DFT results

1. Nb3Ni2 (I4/mmm): r2SCAN nearest neighbours (Nb–Ni) 2.61 Å, nearest neighbours (Nb–Nb) 2.84 Å
2. Hf3V3N (Fd-3m, no. 227): r2SCAN nearest neighbours (Hf–N) 2.25 Å, nearest neighbours (V–V) 2.57 Å
3. Rb4Pa3PuSe8 (R-3m): r2SCAN+rVV10 nearest neighbours (Pa–Se) 2.92 Å, nearest neighbours (Pu–Se) 2.96 Å, nearest neighbours (Rb–Se) 3.38 Å
4. GdIrZn4 (F-43m, no. 216): r2SCAN nearest neighbours (Zn–Zn) 2.52 Å, nearest neighbours (Gd–Zn) 2.98 Å, nearest neighbours (Ir–Zn) 2.98 Å
5. C18H10CrN2O6 (P-1, no. 2): r2SCAN+rVV10 nearest neighbours (H–C) 1.08 Å, nearest neighbours (C–O) 1.15 Å, nearest neighbours (C–C) 1.35 Å, nearest neighbours (N–C) 1.37 Å, nearest neighbours (Cr–C) 1.85 Å
6. Cu6TiVSe8 (P-4m2, no. 115): r2SCAN nearest neighbours (V–Se) 2.34 Å, nearest neighbours (Cu–Se) 2.40 Å, nearest neighbours (Ti–Se) 2.41 Å
7. Sc3MgGa (Cmcm, no. 63): r2SCAN nearest neighbours (Sc–Ga) 2.95 Å, nearest neighbours (Sc–Mg) 2.98 Å
8. C14H16CuN6S2 (Cmc2_1, no. 36): r2SCAN+rVV10 nearest neighbours (N–H) 1.01 Å, nearest neighbours (C–H) 1.08 Å, nearest neighbours (C–N) 1.17 Å, nearest neighbours (C–S) 1.62 Å, nearest neighbours (Cu–N) 1.94 Å
9. La2Pt3ZnP4 (P-4m2, no. 115): r2SCAN nearest neighbours (Pt–P) 2.42 Å, nearest neighbours (Zn–P) 2.51 Å, nearest neighbours (La–P) 3.19 Å
10. Ba2Ca3Rh2 (C2/m, no. 12): r2SCAN nearest neighbours (Ca–Rh) 2.91 Å, nearest neighbours (Ba–Rh) 3.00 Å
11. MnPt12In3 (P4/mmm, no. 123): r2SCAN nearest neighbours (Mn–Pt) 2.76 Å, nearest neighbours (Pt–Pt) 2.76 Å, nearest neighbours (Pt–In) 2.82 Å
12. La6SnP2Te3 (C2/m): r2SCAN+rVV10 nearest neighbours (La–P) 2.98 Å, nearest neighbours (La–Sn) 3.14 Å, nearest neighbours (La–Te) 3.22 Å